- amorphous SiO2 with a surface OH density of 4.1 nm⁻², band of the twist of CH2 bonded to C and N (2 modes per cell) at the reacting site after the step O-H* + O-Hf(NEtMe)3* → (O)2Hf(NEtMe)2* + HNEtMe (earlier: Hf(NEtMe)4 binds at O-H and loses NEtMe as HNEtMe), 1.5 nm² supercell: r²SCAN+rVV10 (remark: not checked against measurements; one small patch, and a learned potential made the glass; the product may have lower forms) out-of-plane IR intensity per cell 5.7 km/mol
- bare monoclinic HfO2(-111), band of the skeletal bend at Hf bonded to three Cl and two O (mixed with the antisymmetric Hf-O stretch of O bonded to four Hf; antisymmetric Hf-O stretch of O bonded to three Hf; the lower in wavenumber of 2 such; one mode per cell) at the reacting site after the step HfCl4 → HfCl3* + Cl*, 1.3 nm² cell: rev-vdW-DF2 (remark: not checked against measurements; the product may have lower forms; less sure, as it couples to atoms that were held) out-of-plane IR intensity per cell 0.7 km/mol
- Si(100)-(2×1):H,NH2 (one of each per dimer, NH2 at the same end of every dimer in a row), band of the scissor of NH2 bonded to Hf and Si (one mode per cell) at the reacting site after the step N-H* + HfCl4 → N-HfCl3* + HCl, 1.2 nm² supercell: PBEsol (remark: not checked against measurements; the product may have lower forms) out-of-plane IR intensity per cell 1.3 km/mol
- clean Si0.5Ge0.5(001)-2×1, band of the symmetric As-H stretch of AsH2 bonded to Si (one mode per cell) at the reacting site after the step AsH3(g) → AsH2* + H* (at the two atoms of one dimer (bare Si and bare Si)), 2.5 nm² supercell: PBEsol (remark: not checked against measurements; the product may have lower forms; rough, from few k-points) IR intensity per cell summed over both in-plane directions 18 km/mol
- Ge(100)-(2×1):H,OH (one of each per dimer, OH at the same end of every dimer in a row), band of the skeletal bend at N bonded to two C and Hf (mixed with the skeletal bend at Hf bonded to three N and O; rock of CH3 bonded to C; 2 modes per cell) at the reacting site after the step O-H* + Hf(NEtMe)4 → O-Hf(NEtMe)3* + HNEtMe, 1.3 nm² supercell: PBEsol (remark: not checked against measurements; the product may have lower forms; rough, from few k-points) IR intensity per cell summed over both in-plane directions 47 km/mol
- AlN(10-10), with one NH2 on each top Al and one H on each top N, band of the bend of NH bonded to three Al (the lower in wavenumber of 2 such; one mode per cell) at the reacting site after the step N-H* + MoO2Cl2 → N-MoO2Cl* + HCl, 0.9 nm² cell: PBEsol (remark: not checked against measurements; the product may have lower forms) out-of-plane IR intensity per cell 21 km/mol
- amorphous Al2O3 with a surface OH density of 7.2 nm⁻², band of the umbrella of CH3 bonded to Si (3 modes per cell) at the reacting site after the step O-H* + SiMe3(NMe2) → O-SiMe3* + HNMe2, 1.1 nm² supercell: PBEsol (remark: not checked against measurements; one small patch, and a learned potential made the glass; the product may have lower forms; rough, from few k-points) IR intensity per cell summed over both in-plane directions 130 km/mol
- (0001) face of beta-Si3N4 carrying 6.0 NH2 sites and 6.0 NH sites per nm², band of the antisymmetric N-H stretch of weakly hydrogen-bonded NH2 bonded to Si (3 modes per cell) at the reacting site after the step N-H* + SiMe3(NMe2) → N-SiMe2(NMe2)* + CH4, 1.5 nm² supercell: rev-vdW-DF2 (remark: not checked against measurements; the product may have lower forms) out-of-plane IR intensity per cell 14 km/mol
- bare ruthenium (0001) substrate, band of the skeletal bend at N bonded to two C, Hf and Ru (the lower in wavenumber of 2 such; one mode per cell) at the reacting site after the step Hf(NMe2)4 → Hf(NMe2)3* + NMe2*, 1.0 nm² supercell: r²SCAN+rVV10 (remark: not checked against measurements; the product may have lower forms) out-of-plane IR intensity per cell 1.1 km/mol
- 4H-SiC(0001), with one H on each top Si atom, band of the rock of CH3 bonded to Si (the highest in wavenumber of 3 such; 3 modes per cell) at the reacting site after the step Si-H* + SiMe3(NMe2) → Si-SiMe3* + HNMe2, 1.0 nm² cell: PBEsol (remark: not checked against measurements; the product may have lower forms) out-of-plane IR intensity per cell 44 km/mol
- hydroxylated bixbyite In2O3(111), with 3.4 bridging OH per nm², band of the symmetric C-H stretch of CH3 bonded to Si (3 modes per cell) at the reacting site after the step O-H* + SiMe3(NMe2) → O-SiMe3* + HNMe2, 1.8 nm² cell: PBEsol (remark: not checked against measurements; the product may have lower forms; rough, from few k-points) IR intensity per cell summed over both in-plane directions 32 km/mol